chalcopyrite silver gallium telluride, temperature: 300; Boltzmann equation in PBEsol; isotropic average of κ_ph at room temperature from the Peierls-Boltzmann equation at the PBEsol level 2.46 W/m·K; lattice thermal conductivity along the least conductive direction at room temperature (BTE, PBEsol) 2.46 W/m·K; ratio of κ_ph in the most conductive direction to that in the least conductive (300 K, Boltzmann equation, PBEsol) 1.00; phonon ⟨Γ/ω⟩ at room temperature (PBEsol, BTE) 2.62 %; fraction of lattice thermal conductivity due to wave-like tunneling at room temperature from the Boltzmann transport equation with PBEsol 3.46 %; vs expt.: thermal conductivity 1 W/(m K) (chalcopyrite, 300 K)
Pb2GeTa4O13 [P21], temperature: 300; Boltzmann equation in PBEsol; isotropic average of κ_ph at room temperature from the Peierls-Boltzmann equation at the PBEsol level 1.16 W/m·K; lattice thermal conductivity along the least conductive direction at room temperature (BTE, PBEsol) 1.10 W/m·K; ratio of κ_ph in the most conductive direction to that in the least conductive (300 K, Boltzmann equation, PBEsol) 1.11; phonon ⟨Γ/ω⟩ at room temperature (PBEsol, BTE) 4.15 %; fraction of lattice thermal conductivity due to wave-like tunneling at room temperature from the Boltzmann transport equation with PBEsol 49.16 %
TiGe2O6 [P42/mnm], temperature: 300, grain: 20; Boltzmann equation in PBEsol; isotropic average of κ_ph at room temperature from the Peierls-Boltzmann equation at the PBEsol level 15.15 W/m·K; lattice thermal conductivity along the least conductive direction at room temperature (BTE, PBEsol) 13.74 W/m·K; ratio of κ_ph in the most conductive direction to that in the least conductive (300 K, Boltzmann equation, PBEsol) 1.31; phonon ⟨Γ/ω⟩ at room temperature (PBEsol, BTE) 1.89 %; fraction of lattice thermal conductivity due to wave-like tunneling at room temperature from the Boltzmann transport equation with PBEsol 5.22 %; average lattice thermal conductivity for a grain size of 20 nm at room temperature (BTE, PBEsol) 6.28 W/m·K
spinel Rh2MgO4 [Fd-3m], temperature: 300; Boltzmann equation in PBEsol; isotropic average of κ_ph at room temperature from the Peierls-Boltzmann equation at the PBEsol level 45.56 W/m·K; lattice thermal conductivity along the least conductive direction at room temperature (BTE, PBEsol) 45.56 W/m·K; ratio of κ_ph in the most conductive direction to that in the least conductive (300 K, Boltzmann equation, PBEsol) 1.00; phonon ⟨Γ/ω⟩ at room temperature (PBEsol, BTE) 0.55 %; fraction of lattice thermal conductivity due to wave-like tunneling at room temperature from the Boltzmann transport equation with PBEsol 0.85 %